Simulation summary

monoclinic In3GaAl2N6 (#5); HSE06 hybrid DFT; calculated largest gap near EF: 2.198 eV; calculated occupied-unoccupied gap: 2.198 eV